Computed values

crystal	space group	system	method	result
MgAlSb	P4/nmm	-	r²SCAN+rVV10	density 4.32 g/cc; energy relative to the most stable decomposition products 308 meV atom⁻¹; cohesive energy per atom 2.80 eV per atom; total density of states (TDOS) at EF 0.33 per eV per atom
Mn4AlC3	P63/mmc	-	r²SCAN	density 5.81 g/cc; cohesive energy per atom 4.96 eV per atom; total density of states (TDOS) at EF 0.208 per eV per atom
Sr4Ni3C5	C2/m	no spin	r²SCAN	density 4.31 g/cc; cohesive energy per atom 5.09 eV per atom
Fe2Al7Si2	P21/c	-	r²SCAN	density 3.78 g/cc; energy relative to the most stable decomposition products 35 meV atom⁻¹; cohesive energy per atom 4.13 eV per atom; total density of states (TDOS) at EF 0.24 per eV per atom